orthorhombic Sc3Ni3LiZn2Al3 [Imm2] by optB88-vdW (remark: doubtful: it includes the strain energy of another functional's geometry) → E_mix (ref. ScNiZnAl and ScNiLiAl, both F-43m) -5.412 meV/atom